amorphous Al2O3 with 7.2×10¹⁴ OH/cm², reaction O-H* + Ru(EtCp)(dmpd) → O-Ru(dmpd)* + EtCpH (Ru(EtCp)(dmpd) = (2,4-dimethylpentadienyl)(ethylcyclopentadienyl)ruthenium), 1.11 nm² cell
functional: rev-vdW-DF2//r2SCAN+rVV10
remark: not checked against measurements; one patch of a glass that a learned potential made; the slab has a lower form
reaction energy (from the separated reactants to the adsorbed products): 0.34 eV
reaction energy (from the separated reactants to the separated products): 1.48 eV
desorption energy of the gaseous product: 1.14 eV